{"compound": "orthorhombic ordered Ta0.5Nb0.5N", "space_group": "Imm2, orthorhombic", "system": "(100) facet, film thickness 4.4 Å", "method": "WC", "electronic density of states near the Fermi level (within about 0.2 eV) [states/eV per atom]": 0.898}
{"compound": "tetragonal CoNi2Si6 (cobalt nickel silicide)", "space_group": "I4/mmm, tetragonal", "system": "(100) facet, film thickness 7.6 Å", "method": "DFT (PBE)", "electronic density of states near the Fermi level (within about 0.2 eV) [states/eV per atom]": 0.278}
{"compound": "HfWNi4 intermetallic", "system": "(100) surface slab, ~8 Å thick ({001} of the parent tetragonal lattice), outermost Ni replaced by Pt", "method": "WC", "electronic density of states near the Fermi level (within about 0.2 eV) [states/eV per atom]": 0.874}
{"compound": "rhombohedral Ni3Au2 intermetallic", "space_group": "R-3m, rhombohedral", "system": "(10-11) facet, film thickness 9.4 Å", "method": "DFT (PBE)", "electronic density of states near the Fermi level (within about 0.2 eV) [states/eV per atom]": 1.366, "spin polarization around the Fermi energy [%]": -70.20, "maximum spin magnetic moment on a single atom [μ_B]": 0.780}
{"compound": "cubic FeIr3 intermetallic", "space_group": "Pm-3m, cubic", "method": "DFT (PBE)", "remark": "doubtful", "electronic density of states near the Fermi level (within about 0.2 eV) [states/eV per atom]": 1.115, "average Fermi velocity [10⁵ m/s]": 5.147}
{"compound": "trigonal TaSi3C4", "space_group": "P3m1, trigonal", "system": "(11-20) facet, film thickness 4.7 Å", "method": "DFT (PBEsol)", "electronic density of states near the Fermi level (within about 0.2 eV) [states/eV per atom]": 0.222}
{"compound": "BaFe2S4", "space_group": "I4/m", "system": "(100) surface, 10.9 Å film", "method": "r2SCAN+rVV10", "remark": "doubtful", "electronic density of states near the Fermi level (within about 0.2 eV) [states/eV per atom]": 0.860}
{"compound": "orthorhombic ordered W0.5Mo0.5", "space_group": "Cmmm, orthorhombic", "system": "(010) facet, film thickness 6.7 Å", "method": "DFT-LDA", "electronic density of states near the Fermi level (within about 0.2 eV) [states/eV per atom]": 0.911}
{"compound": "cubic Sn3Y", "system": "(111) facet, film thickness 5.4 Å", "method": "DFT (PBE)", "electronic density of states near the Fermi level (within about 0.2 eV) [states/eV per atom]": 0.560}
{"compound": "monoclinic WMoN (tungsten molybdenum nitride)", "space_group": "P2/m, monoclinic", "method": "DFT (r2SCAN)", "electronic density of states near the Fermi level (within about 0.2 eV) [states/eV per atom]": 0.523}
{"compound": "Rh3Si2", "space_group": "P-3m1", "method": "DFT (PBEsol)", "electronic density of states near the Fermi level (within about 0.2 eV) [states/eV per atom]": 0.244}
{"compound": "orthorhombic Ba2Bi3 intermetallic", "space_group": "Immm, orthorhombic", "system": "(010) facet, film thickness 11.7 Å", "method": "DFT (PBEsol)", "electronic density of states near the Fermi level (within about 0.2 eV) [states/eV per atom]": 0.492}
{"compound": "monoclinic Ni3Sn2Sb2 (nickel tin antimonide)", "space_group": "C2/m, monoclinic", "system": "(001) facet, film thickness 5.0 Å", "method": "DFT (PBEsol)", "electronic density of states near the Fermi level (within about 0.2 eV) [states/eV per atom]": 0.588}
{"compound": "orthorhombic ordered TiSe0.5S0.5", "space_group": "Imm2, orthorhombic", "method": "rev-vdW-DF2", "electronic density of states near the Fermi level (within about 0.2 eV) [states/eV per atom]": 0.194}
{"compound": "hexagonal NiAg intermetallic", "space_group": "P-6m2, hexagonal", "system": "(11-20) facet, film thickness 8.1 Å", "method": "DFT (r2SCAN)", "remark": "doubtful", "electronic density of states near the Fermi level (within about 0.2 eV) [states/eV per atom]": 0.813}
{"compound": "tetragonal BaMnAu2 intermetallic", "space_group": "P4/mmm, tetragonal", "system": "(110) facet, film thickness 9.7 Å", "method": "rVV10", "electronic density of states near the Fermi level (within about 0.2 eV) [states/eV per atom]": 0.694, "spin polarization around the Fermi energy [%]": -33.75, "maximum spin magnetic moment on a single atom [μ_B]": 4.011}
{"compound": "TiSi (titanium silicide)", "system": "(100) surface slab, thickness ≈ 10 Å, C substituted for the outermost Si", "method": "DFT (PBEsol)", "electronic density of states near the Fermi level (within about 0.2 eV) [states/eV per atom]": 0.448}
{"compound": "orthorhombic ordered Ta0.5Nb0.5As0.5P0.5", "space_group": "Imm2, orthorhombic", "system": "(100) facet, film thickness 6.7 Å", "method": "DFT (PBE)", "electronic density of states near the Fermi level (within about 0.2 eV) [states/eV per atom]": 0.653}
{"compound": "delafossite CoPdO2", "system": "(11-20) facet, film thickness 4.2 Å", "method": "DFT-LDA", "electronic density of states near the Fermi level (within about 0.2 eV) [states/eV per atom]": 0.845}
{"compound": "W", "system": "(001) film, about 14 Å thick", "method": "DFT (PBE)", "electronic density of states near the Fermi level (within about 0.2 eV) [states/eV per atom]": 0.714}
{"compound": "NbW2", "space_group": "P-3m1", "method": "DFT (PBEsol)", "electronic density of states near the Fermi level (within about 0.2 eV) [states/eV per atom]": 0.440}
{"compound": "Cu", "space_group": "Fm-3m", "system": "(311) surface, 8.5 Å film", "method": "DFT (PBE)", "electronic density of states near the Fermi level (within about 0.2 eV) [states/eV per atom]": 0.268}
{"compound": "orthorhombic PtPdGe2 (platinum palladium germanide)", "space_group": "Pmn21, orthorhombic", "system": "(010) facet, film thickness 5.7 Å", "method": "DFT (PBE)", "electronic density of states near the Fermi level (within about 0.2 eV) [states/eV per atom]": 0.499}
{"compound": "hexagonal Pt2Sn3 intermetallic", "space_group": "P63/mmc, hexagonal", "system": "(0001) facet, film thickness 13.0 Å", "method": "DFT (PBEsol)", "electronic density of states near the Fermi level (within about 0.2 eV) [states/eV per atom]": 0.429}
{"compound": "monoclinic TaW5 intermetallic", "space_group": "P2/m, monoclinic", "method": "optB88-vdW", "electronic density of states near the Fermi level (within about 0.2 eV) [states/eV per atom]": 0.373}
{"compound": "IrAuIn4", "space_group": "R-3m", "method": "DFT (PBE)", "electronic density of states near the Fermi level (within about 0.2 eV) [states/eV per atom]": 0.433}
{"compound": "IrWO5", "space_group": "Amm2", "system": "(010) surface, 7.8 Å film", "method": "DFT (PBE)", "electronic density of states near the Fermi level (within about 0.2 eV) [states/eV per atom]": 0.361}
{"compound": "cubic TaW intermetallic", "space_group": "Pm-3m, cubic", "system": "(110) facet, film thickness 11.5 Å", "method": "WC", "electronic density of states near the Fermi level (within about 0.2 eV) [states/eV per atom]": 0.796}
{"compound": "orthorhombic NiSi (nickel silicide)", "space_group": "Pmmn, orthorhombic", "system": "(110) facet, film thickness 8.9 Å", "method": "PW91", "electronic density of states near the Fermi level (within about 0.2 eV) [states/eV per atom]": 0.263}
{"compound": "tetragonal Zr2Fe intermetallic", "space_group": "I4/mcm, tetragonal", "system": "(101) facet, film thickness 4.2 Å", "method": "BLYP", "electronic density of states near the Fermi level (within about 0.2 eV) [states/eV per atom]": 1.310}
{"compound": "ZrN (zirconium nitride)", "system": "(10-10) surface slab, slab thickness of about 8 Å", "method": "DFT (r2SCAN)", "electronic density of states near the Fermi level (within about 0.2 eV) [states/eV per atom]": 0.358}
{"compound": "SrAl2Si2", "space_group": "P-3m1", "method": "DFT (PBE)", "electronic density of states near the Fermi level (within about 0.2 eV) [states/eV per atom]": 0.134}